Computed values

WPt2Co [Cmcm], at 4 GPa by HSE06 → computed band gap 0.00 eV
FePt6Ni [P4/mmm], (001) in-plane biaxial strain of +1% by PBEsol+DMFT → computed band gap 0.00 eV